Q: What does r2SCAN give for an O atom (bonded to 1 Ga and 3 Zn; 2.96 Å from the defect) at an O vacancy holding one H (charge +1; as H on metal; the missing O was bonded to 2 In, 1 Ga and 1 Zn; nearest metals Ga at 1.7 Å, In at 2.4 Å, Zn at 2.6 Å, In at 2.8 Å and Zn at 3.2 Å) in amorphous InGaZnO<sub>4</sub> (remark: such values missed their lab check; a learned potential made the glass)?
A: The nuclear quadrupole coupling constant C_Q of ¹⁷O is -4.04 MHz and the quadrupole asymmetry parameter η is 0.55.